r2SCAN run on Ga-Zn-O in the amorphous phase (Ga:Zn at. ratio 2:1), Ga atom (bonded to 4 O at 1.83 to 1.91 Å), melt-quench model no. 3, without defects (remark: such values missed their lab check; a learned potential made the glass; the sign means little, as η is near 1) finished: quadrupole coupling C_Q of ⁷¹Ga = -15.1 MHz, field-gradient asymmetry η = 0.97
HSE06 on r2SCAN geometries run on amorphous In-Ga-Zn oxide (In:Ga:Zn = 2:3:1), Ga atom (bonded to 4 O; 3.14 Å from the defect) at an O vacancy holding one H (charge +1; as H on metal; the missing O was bonded to 3 In; nearest metals In at 2.0 Å, In at 2.1 Å, In at 2.4 Å, Ga at 3.1 Å and Zn at 3.3 Å) (remark: such values missed their lab check; a learned potential made the glass) finished: quadrupole coupling C_Q of ⁷¹Ga = -15.7 MHz
r2SCAN run on Ga-Zn-O in the amorphous phase (Ga:Zn at. ratio 5:1), Ga atom (bonded to 4 O; 3.45 Å from the defect) at an O vacancy holding two H (charge +2; as one H on metal and a hydroxyl; the missing O was bonded to 3 Ga; nearest metals Ga at 1.8 Å, Ga at 1.8 Å, Ga at 2.5 Å, Ga at 3.3 Å and Ga at 3.4 Å) (remark: such values missed their lab check; a learned potential made the glass) finished: quadrupole coupling C_Q of ⁷¹Ga = -12.2 MHz, field-gradient asymmetry η = 0.54
HSE06 on r2SCAN geometries run on In-Ga-O in the amorphous phase (In:Ga at. ratio 1:2), Ga atom (bonded to 5 O; to 4 O without the defect; 2.63 Å from the defect) at an O vacancy (charge +2; the missing O was bonded to 3 Ga; nearest metals Ga at 1.9 Å, Ga at 2.2 Å, Ga at 2.6 Å, In at 2.8 Å and Ga at 3.1 Å) (remark: such values missed their lab check; a learned potential made the glass; includes a lasting rearrangement of the glass; the sign means little, as η is near 1) finished: quadrupole coupling C_Q of ⁷¹Ga = 16.7 MHz
r2SCAN run on amorphous In-Ga-Zn oxide (In:Ga:Zn = 1:4:1), Ga atom (bonded to 4 O; 3.96 Å from the defect) at an O vacancy (charge 0; the missing O was bonded to 2 Ga; nearest metals Ga at 1.7 Å, Ga at 1.7 Å, Zn at 2.7 Å, Ga at 2.9 Å and Zn at 3.1 Å) (remark: such values missed their lab check; a learned potential made the glass) finished: quadrupole coupling C_Q of ⁷¹Ga = 8.6 MHz, field-gradient asymmetry η = 0.71
LAK on r2SCAN geometries run on amorphous In-Ga-Zn-O (In:Ga:Zn = 1:3:2), Ga atom (bonded to 5 O; 3.31 Å from the defect) at interstitial H (charge -1; as H on metal; nearest metals Ga at 1.6 Å, Zn at 1.8 Å, Ga at 3.1 Å, In at 3.2 Å and Ga at 3.3 Å) (remark: such values missed their lab check; a learned potential made the glass; usually not the lowest form at this charge) finished: quadrupole coupling C_Q of ⁷¹Ga = 15.5 MHz
r2SCAN run on amorphous In-Ga-Zn oxide (In:Ga:Zn = 2:1:1), Ga atom (bonded to 5 O at 1.82 to 2.31 Å), defect-free, quenched sample 8 (remark: such values missed their lab check; a learned potential made the glass) finished: quadrupole coupling C_Q of ⁷¹Ga = -21.6 MHz, field-gradient asymmetry η = 0.45
LAK on r2SCAN geometries run on In-Ga-O in the amorphous phase (In:Ga at. ratio 1:5), Ga atom (bonded to 4 O; 3.33 Å from the defect) at interstitial H (charge -1; as a hydroxyl; nearest metals In at 2.5 Å, Ga at 2.6 Å, Ga at 2.6 Å, In at 3.0 Å and Ga at 3.2 Å) (remark: such values missed their lab check; a learned potential made the glass; metals trap two of the electrons, and in HSE06 such forms are almost never as stable as charge +1) finished: quadrupole coupling C_Q of ⁷¹Ga = -20.3 MHz